DFT results

Mg2CdZnS4 (R3m), Sb substituting for S (next to 1 Mg and 3 Zn), 1 in 16 by HSEsol (remark: doubtful) => calculated width of the largest electronic gap close to EF 1.321 eV, net μ_spin per cell 0.998 μB, largest single-site spin moment (m_max) 0.304 μB
Ir2GeSi (Pmm2) by RPBE => mean density of states in a window of roughly ±0.4 eV centred on EF 0.452 states/eV per atom
HfZr2TiN4 (Pmm2) by rSCAN => mean density of states in a window of roughly ±0.4 eV centred on EF 0.366 states/eV per atom
MgCdTe2 (R3m), neutral Cd antisite on the Te site (next to 3 Cd and 1 Mg), in-plane biaxial strain of -2%, (0001) orientation (pseudocubic {111}), 28-atom simulation cell, elemental phases as reference by PET-OMat-S (machine-learned potential) => formation energy 2.78 eV
RuNiSi4 (P4/mmm), (101) surface, 6.4 Å film by PBEsol => surface energy 1.28 J m⁻²
In4GaP5 (Cm), neutral Ga self-interstitial, 30 atoms per supercell by PBEsol => maximum host-atom displacement Δr_max 0.093 Å
PbTe (lead telluride) (P63/mmc), (010)-oriented surface, film thickness 15.5 Å by optB86b-vdW => IP 4.85 eV [observed: PbTe (Fm-3m): ionisation energy = 5 eV (photoemission threshold)]
PtPdNi2Ge4 (Pm) by MACE-MPA-0 (machine-learned potential) => atomic volume 15.3 Å3/atom
Zn5CdSe3Te3 (P31m) by PBEsol => bulk modulus B 54 GPa
Ca2N (R-3m) by PBEsol => mean density of states in a window of roughly ±0.2 eV centred on EF 0.301 states/eV per atom, average electron speed at the Fermi level 4.569 10⁵ m/s
MnO (manganese(II) oxide) (R-3m), neutral Li interstitial defect, oxygen-rich, 28 atoms/cell by PBE (remark: doubtful: it includes the strain energy of another functional's geometry) => formation energy 2.72 eV
Sr2ZrTiO6 (P4mm) by rigid-ion Morse (force field) (remark: doubtful) => atomic volume 13.2 Å3/atom
wurtzite GaP (P63mc), neutral P-on-Ga antisite, 36-atom cell, Ga-rich by LDA (remark: doubtful: it includes the strain energy of another functional's geometry) => formation energy 3.26 eV
Hf4CN (Cmmm), (010)-oriented surface, film thickness 7.6 Å by LDA => work function 3.00 eV
tetragonal tungsten disilicide (I4/mmm), (001)-oriented surface, film thickness 11.8 Å by PBE => mean density of states in a window of roughly ±0.2 eV centred on EF 0.528 states/eV per atom
Al2AsBi (R3m), (11-20)-oriented surface, film thickness 6.4 Å by PBEsol => work function 4.78 eV
ScZnInO4 (Imma), neutral Zn antisite on the Sc site, 28-atom cell, chemical potentials of the pure elements by PBE => formation energy 6.86 eV
ZrTiSi2 (Pmn21), Ge substituting for Si (next to 2 Si, 4 Ti and 3 Zr), 25% Ge doping by PBEsol => mean density of states in a window of roughly ±0.4 eV centred on EF 0.368 states/eV per atom
AlCu (P4/mmm), (110) surface, 6.0 Å film by SevenNet-l3i5 (machine-learned potential) => surface energy 1.22 J m⁻²
K4ZnAsP (R3m) by PBEsol+D3(BJ) (remark: doubtful) => reciprocal of the direction-averaged inverse hole effective mass 2.357 m₀
Sb4SeS5, two-dimensional (2D) nanosheet by MACE-MPA-0 (machine-learned potential) (remark: doubtful: the cell and its end members may not have kept one structure) => enthalpy of mixing from the two-dimensional end members Sb2S3 and Sb2Se3 of the same structure type 1.454 meV/atom
ZrSiC2 (R3m), (11-20)-oriented surface, film thickness 5.0 Å by PBEsol (remark: doubtful: it includes the strain energy of another functional's geometry) => surface energy 1.88 J m⁻²
Ca2Ge (Pnma), (010) surface, 7.2 Å film by r2SCAN => electron affinity (EA) 3.02 eV
SnSi5 (Imm2), (010)-oriented surface, slab thickness 11.9 Å, H-passivated by PBEsol => electron affinity (EA) 3.76 eV